Calculated properties

Task: estimate the r2SCAN meta-GGA result for NdIrP [I41md].
Answer: intensity reflection coefficient at 450 nm 47 %, intensity reflection coefficient at 550 nm 48 %, intensity reflection coefficient at 633 nm 49 % and intensity reflection coefficient at 650 nm 49 %